Sc₆MgCo₂ (Immm, No. 71) by r²SCAN => shortest Co–Co bond length 2.19 Å, first-neighbor distance r(Sc–Co) 2.46 Å, first-neighbor distance r(Sc–Mg) 2.93 Å
Y₃Ti₂Al₉ (Immm, No. 71) by r²SCAN => shortest Al–Al bond length 2.59 Å, first-neighbor distance r(Ti–Al) 2.72 Å, first-neighbor distance r(Y–Al) 3.14 Å
Ba₂Ag₄GeSb₃ (P4̄m2, No. 115) by r2SCAN+rVV10 => first-neighbor distance r(Ag–Sb) 2.75 Å, first-neighbor distance r(Ag–Ge) 2.78 Å, first-neighbor distance r(Ba–Sb) 3.58 Å
Rb₂Sb₄S₇ (P2₁/c, No. 14) by r2SCAN+rVV10 => first-neighbor distance r(Sb–S) 2.42 Å, first-neighbor distance r(Rb–S) 3.31 Å
CrNi₄Zn₃ (P4/mmm, No. 123) by r²SCAN => first-neighbor distance r(Ni–Zn) 2.49 Å, first-neighbor distance r(Cr–Ni) 2.54 Å
LaIr₂Al₁₀ (Cmcm, No. 63) by r²SCAN => first-neighbor distance r(Ir–Al) 2.59 Å, shortest Al–Al bond length 2.64 Å, first-neighbor distance r(La–Al) 3.19 Å
Cs₂CeSc₂Se₆ (C2/m, No. 12) by r2SCAN+rVV10 => first-neighbor distance r(Sc–Se) 2.73 Å, first-neighbor distance r(Ce–Se) 2.84 Å, first-neighbor distance r(Cs–Se) 3.54 Å
Sr₂Pt₄AgAs₃ (P4̄m2, No. 115) by r²SCAN => first-neighbor distance r(Pt–As) 2.42 Å, first-neighbor distance r(Pt–Ag) 2.63 Å, first-neighbor distance r(Sr–Pt) 3.35 Å